Computed values

As2FeV (space group Pmc21) / optB86b-vdW (remark: doubtful: it includes the strain energy of another functional's geometry) / formation energy -0.3 eV/atom
Ir2PdSi2 (space group P-3m1) / PET-OMat-S (machine-learned potential) / formation energy -0.6 eV/atom
C4Ta4Zr (space group I4/m) / r2SCAN (remark: doubtful) / formation energy -0.8 eV/atom
Al5AsP2Sb2 (space group Imm2) / r2SCAN / formation energy -0.5 eV/atom